First-principles data

Q: What does HSE06 hybrid DFT give for orthorhombic Hf2WSi2Ge (#65)?
A: The theoretical bandgap energy is 0.00 eV.

Q: What does GLLB-SC give for Si3C4 (C2/m)?
A: The theoretical bandgap energy is 1.35 eV.

Task: estimate the DFT (PBEsol) result for rhombohedral Pb7Se3Te4 (#160).
Answer: volume per atom 31.2 Å^3/atom

Experiment gives unstrained SnSe (orthorhombic, distorted NaCl, Pnma) a hole mass of 0.15 m_e.
Task: estimate the vdW-DF-C09 result for SnSe (P21/m) (-3% uniaxial strain along [100]).
Answer: hole effective mass (harmonic mean over directions) 0.092 m_e

Q: What does r2SCAN meta-GGA give for rhombohedral Pb7S3Se3Te (#160) (-2% equibiaxial strain in (0001))?
A: The strain energy per atom is 5.855 meV/atom and the mean in-plane stress (negative in compression) is -1.612 GPa.

Q: What does HSE06 hybrid DFT give for rhombohedral Bi (applied [1-100]–[11-20] shear of +1.5%) (remark: doubtful: the k-mesh, or the interpolation on it, may be too coarse)?
A: The N(E) within ~0.2 eV of EF is 0.048 states/eV per atom.

Q: What does SevenNet-l3i5+D3(BJ) (machine-learned potential) give for triclinic C24H15F6O8BiS8 (#2)?
A: The compression modulus is 13 GPa.

Q: What does DFT (PBEsol) give for BaPdGa6 (P4/mmm) (+2% biaxial strain in the (001) plane)?
A: The theoretical bandgap energy is 0.00 eV.

Task: estimate the HSE06+D3 result for rhombohedral HfSn2Se6 (#148) (-1% equibiaxial strain in (0001)).
Answer: a 6.520 Å, c-axis length 19.35 Å, crystal density 6.221 g/cm3, mean NN distance 2.683 Å, minimum first-shell distance around Sn 2.689 Å and first-shell Sn bond distance (max.) 2.689 Å

Q: What does HSE06 hybrid DFT give for tetragonal Y3IrZn2 (#123)?
A: The theoretical bandgap energy is 0.00 eV.

Task: estimate the r2SCAN+rVV10 result for rhombohedral CrP2Se6 (#146) (+3% (0001) biaxial strain, out-of-plane dimension fixed).
Answer: N(E) within ~0.2 eV of EF 0.486 states/eV per atom, spin polarisation of the electronic states near the Fermi level 90.40 %, largest on-site spin moment 2.940 Bohr magnetons, strain energy per atom 11.49 meV/atom and mean in-plane stress (negative in compression) 2.374 GPa

Task: estimate the rVV10 result for monoclinic PtV2S6 (#12) (uniaxially strained by +2% along [010], zero transverse strain).
Answer: N(E) within ~0.2 eV of EF 0.206 states/eV per atom, strain energy per atom 3.541 meV/atom and uniaxial stress (tension positive) 3.015 GPa

Task: estimate the TM result for orthorhombic AgAuAl (#38) (remark: doubtful: it includes the strain energy of another functional's geometry).
Answer: energy difference ΔE with respect to the Fmm2 ordered configuration 6.147 meV/atom

Task: estimate the DFT-LDA result for Rb2AsGeH (P21/m).
Answer: volume per atom 26.6 Å^3/atom

Q: What does r2SCAN meta-GGA give for CaMn2O3 (Cmmm)?
A: The heat of formation is -2.19 eV/atom.

Q: What does DFT (PBEsol) give for tetragonal ScPb2NbO6 (#123)?
A: The volume per atom is 13.3 Å^3/atom.